Computed values

| Compound | Symmetry | System | Theory | Result |
|---|---|---|---|---|
| Al2CaO4 | P21/m | C substitutional on O (site 3 of 4), 12.5% C doping | DFT-HSE06 | calculated widest gap near the Fermi level 1.779 eV; calculated gap between filled and empty levels 1.779 eV; net spin moment of the cell 2 μB |
| Zn5FeSc6 | Immm | - | MACE-MPA-0 (machine-learned potential) | shear modulus (Hill average) 40.11 GPa; Young's modulus (Hill average) 100.3 GPa; Poisson's ratio (Hill average) 0.250; longitudinal speed of sound in a polycrystal 4.909 km/s; transverse speed of sound in a polycrystal 2.834 km/s; elastic Debye temperature 356.9 K |